Calculated properties

crystal & symmetry & system & method & remark & result \\
\hline
substitutional Cl at the O site in amorphous Ga$_2$O$_3$ & - & Ga–O bond distances of 1.81, 1.89 and 1.90 Å at this oxygen site before the defect is introduced & r²SCAN & a learned potential made the glass; not checked against measurements; one site in one model; includes a lasting rearrangement of the glass & Fermi level, counted upwards from the conduction band minimum, at which the ion takes two electrons and parts into a neutral O vacancy and a distant ion (charge +1) -0.11 eV \\
ZnInGaO$_4$ (indium gallium zinc oxide) & R3m & Ge$_\text{Zn}$, modeled as ordered, q = +2 defects at 1E20/cm³, no phonon scattering by electrons or holes & HSE06 (partly with r²SCAN force constants) + T-matrix and Boltzmann transport & the same calculation in r2SCAN missed its lab check on dopants that give free carriers; the defect's scattering is probably a little low; the real, disordered material conducts heat much less well & mean phonon-defect scattering rate τ⁻¹ at a frequency of 0.5 THz 0.024 ns⁻¹; mean phonon-defect scattering rate τ⁻¹ at a frequency of 1 THz 0.58 ns⁻¹ \\
Pt (platinum) & Fm$\bar{3}$m & substitutional Nb on the Pt site at the 1/2⟨110⟩ edge dislocation, b = 1/2⟨110⟩, line direction ⟨112⟩, slip plane (111), defect spacing of 9.6 Å along the line & PBEsol & - & shortest bond length of Nb at the dislocation core 2.69 Å; Löwdin charge on Nb at the dislocation core 0.27 e; lowest-energy site to core center distance 3.5 Å; excess Voronoi volume of its most stable site in the clean dislocation core 4.4 % \\
ordered Hf$_{0.5}$Zr$_{0.5}$O$_2$ & Pc & Y$_\text{Zr}$–V$_\text{O}$ center, ordered alloy, ground-state structure in each charge state & r²SCAN & the supercell may bias an open shell's anisotropy; not checked against measurements & lowest of the three principal elastic dipole components, charge +2, Fermi level pinned to the VBM (positive = lattice dilation) 3.5 eV; intermediate principal value of the elastic dipole tensor (positive = expansive) for charge state +2, Fermi level at the VBM 6.5 eV; maximum principal elastic dipole, charge +2, E$_F$ − E$_{VBM}$ = 0 (positive for expansion) 11.7 eV \\